Calculated properties

Na12Nb4O15(O2) [P1]; HSE06; calculated smallest direct gap: 5.00 eV; calculated band gap including spin-orbit coupling: 4.99 eV; volumetric mass density: 3.78 g/cm³; formation energy ΔE$_{cp}$ relative to the most competing phases: 39 meV atom⁻¹
monoclinic PrTh$_5$H$_3$Se$_{10}$ [#11]; HSE06 (remark: 4f levels left out); calculated smallest direct gap: 1.60 eV
orthorhombic barium orthoplumbate (Ba$_2$PbO$_4$) [#55]; PBEsol; calculated smallest direct gap: 1.63 eV
Ba2Zr6BCl17 [I4/m]; HSE06; calculated smallest direct gap: 1.78 eV
Li3Fe5O8 [P21/m]; r2SCAN+U; calculated smallest direct gap: 0.76 eV
rhombohedral LiSb(BO$_3$)$_2$ [#148]; HSE06; calculated smallest direct gap: 6.03 eV; volumetric mass density: 4.22 g/cm³; formation energy ΔE$_{cp}$ relative to the most competing phases: 16 meV atom⁻¹
monoclinic mercury(II) metavanadate (HgV$_2$O$_6$) [#12]; HSE06; calculated smallest direct gap: 3.47 eV; calculated band gap including spin-orbit coupling: 3.32 eV
Sr3Sc2O5F2 [I4/mmm]; HSE06; calculated smallest direct gap: 5.52 eV; calculated band gap including spin-orbit coupling: 5.29 eV; volumetric mass density: 4.46 g/cm³; formation energy ΔE$_{cp}$ relative to the most competing phases: 33 meV atom⁻¹
monoclinic ordered Cs$_{0.5}$K$_{0.5}$SrMg$_4$Al$_3$SiN$_8$ [#10]; HSE06; calculated smallest direct gap: 4.11 eV
NaZr2N3 [I4/mmm]; HSE06; calculated smallest direct gap: 2.42 eV; calculated band gap including spin-orbit coupling: 2.38 eV
orthorhombic SrNdGaO$_4$ [#33]; HSE06 (remark: 4f levels left out); calculated smallest direct gap: 5.44 eV
tetragonal KLiMgSiTe$_4$ [#82]; HSE06; calculated smallest direct gap: 2.14 eV; calculated band gap including spin-orbit coupling: 2.02 eV; volumetric mass density: 3.86 g/cm³; formation energy ΔE$_{cp}$ relative to the most competing phases: 20 meV atom⁻¹
tetragonal indium monochloride (InCl) [#129]; HSE06; calculated smallest direct gap: 2.15 eV
monoclinic K$_2$PdSe$_2$ [#12]; HSE06; calculated smallest direct gap: 2.36 eV; calculated band gap including spin-orbit coupling: 1.77 eV
orthorhombic zinc tin nitride (ZnSnN$_2$) [#26]; HSE06; calculated smallest direct gap: 1.30 eV; calculated band gap including spin-orbit coupling: 1.30 eV
orthorhombic CsCu$_2$VS$_4$ [#40]; HSE06; calculated smallest direct gap: 2.31 eV; calculated band gap including spin-orbit coupling: 2.15 eV
tetragonal ordered ZnSn$_{0.5}$Si$_{0.5}$As$_2$ [#121]; HSE06+D3; calculated smallest direct gap: 0.93 eV; volumetric mass density: 5.34 g/cm³; formation energy ΔE$_{cp}$ relative to the most competing phases: 15 meV atom⁻¹
tetragonal Ca$_4$SiTe$_2$ [#122]; HSE06; calculated smallest direct gap: 1.76 eV
orthorhombic In$_4$Al$_2$S$_9$ [#36]; HSE06; calculated smallest direct gap: 2.72 eV
LiCu5Mg3Zn4Al4Se16 [P1]; HSE06; calculated smallest direct gap: 2.14 eV
4H-ZnS [P63mc]; HSE06; calculated smallest direct gap: 3.41 eV [lab value: band gap 3.85 eV (4H)]
orthorhombic In$_2$SnS$_4$ [#62]; r2SCAN; calculated smallest direct gap: 1.45 eV
tetragonal ordered Ge$_{0.75}$Si$_{0.25}$ [#115]; HSE06; calculated smallest direct gap: 1.18 eV
tetragonal ordered Mg$_{0.25}$Cd$_{0.25}$Zn$_{0.5}$Te [#82]; HSE06; calculated smallest direct gap: 2.32 eV